Within PET-OMat-S (machine-learned potential), Cs2Pb2Br3I3 (space group Pmmm) is found to have a min. optical phonon freq. at Γ (imag. as negative) of -32.82 1/cm.

Ni₃O₄ spinel was studied in DFT-PBEsol, where its min. optical phonon freq. at Γ (imag. as negative) equals 176.3 1/cm.

Within MACE-MPA-0+D3(BJ) (machine-learned potential), CsAgO (space group Cmcm) is found to have a min. optical phonon freq. at Γ (imag. as negative) of 23.27 1/cm.

CdO₂Pb (space group P4mm) was studied in rVV10, where its min. optical phonon freq. at Γ (imag. as negative) equals -157.8 1/cm.

Al₂LaO₆Y (space group I4̄2m) was studied in DFT-PBEsol, where its min. optical phonon freq. at Γ (imag. as negative) equals -123.9 1/cm.

Within PET-OMAD-S (machine-learned potential), Mo₂N₄TaW (space group Pmm2) is found to have a min. optical phonon freq. at Γ (imag. as negative) of 115.7 1/cm.

Within SevenNet-l3i5 (machine-learned potential), KBiZr2O6 (space group Amm2) is found to have a min. optical phonon freq. at Γ (imag. as negative) of -27.62 1/cm.

cubic CaO₃V was studied in DFT-PBEsol, where its min. optical phonon freq. at Γ (imag. as negative) equals 101.7 1/cm.

A sheet of Bi2SeTe2 was studied in DFT-PBE, where its min. optical phonon freq. at Γ (imag. as negative) equals 34.40 1/cm.

Within PBE+D3(BJ), trigonal Te (biaxial ε∥ = -1.6%, (0001) plane) is found to have a min. optical phonon freq. at Γ (imag. as negative) of 81.33 1/cm.

Within Stillinger-Weber (force field), Zn2SeS (space group P-4m2) (+2% biaxial strain in the (001) plane, other dimensions held) is found to have a min. optical phonon freq. at Γ (imag. as negative) of 138.0 1/cm.

Ni3Ag3Sn2 (space group Pmm2) was studied in PET-OMat-S (machine-learned potential), where its min. optical phonon freq. at Γ (imag. as negative) equals 42.19 1/cm.

A free-standing 2D crystal of BrPZn₂ was studied in RPBE, where its min. optical phonon freq. at Γ (imag. as negative) equals 52.93 1/cm.

cubic LaAlO3 (space group Pm-3m) (+4.5% biaxial strain in the (111) plane, other dimensions held) was studied in DFT-PBE, where its min. optical phonon freq. at Γ (imag. as negative) equals -40.64 1/cm.

Within PET-OMat-S (machine-learned potential), O₄TiV (space group I4̄m2) is found to have a min. optical phonon freq. at Γ (imag. as negative) of 87.62 1/cm.

cobalt blue (Al₂CoO₄) (biaxial ε∥ = +1.2%, (001) plane) was studied in rigid-ion Morse (force field), where its min. optical phonon freq. at Γ (imag. as negative) equals 186.8 1/cm.

AlRu₃ (space group Fm3̄m) was studied in DFT (LDA), where its min. optical phonon freq. at Γ (imag. as negative) equals 212.5 1/cm.

InB2AlP4 (space group Amm2) (-1% uniaxial strain along [001]) was studied in DFT-PBEsol, where its min. optical phonon freq. at Γ (imag. as negative) equals 57.11 1/cm.

Within SevenNet-l3i5 (machine-learned potential), a free-standing 2D crystal of MoO₂ is found to have a min. optical phonon freq. at Γ (imag. as negative) of 303.1 1/cm.

Within DFT-PBEsol, GeSi2 (space group C2/m) (+3% biaxial strain in the (001) plane) is found to have a min. optical phonon freq. at Γ (imag. as negative) of 101.3 1/cm.

Within SevenNet-l3i5 (machine-learned potential), AgNi₂Sn (space group Fm3̄m) is found to have a min. optical phonon freq. at Γ (imag. as negative) of 121.9 1/cm.

H₃O₉P₃Sc₂ (space group P6₃/m) (biaxial ε∥ = +1.2%, (0001) plane) was studied in DFT-PBE, where its min. optical phonon freq. at Γ (imag. as negative) equals 78.61 1/cm.

Cd₃SeTe₂ (space group Imm2) was studied in DFT-PBEsol, where its min. optical phonon freq. at Γ (imag. as negative) equals 33.80 1/cm.

Within PBEsol+D3(BJ), zinc-blende AsIn (space group F4̄3m) (biaxial ε∥ = +1.2%, (111) plane) is found to have a min. optical phonon freq. at Γ (imag. as negative) of 219.6 1/cm.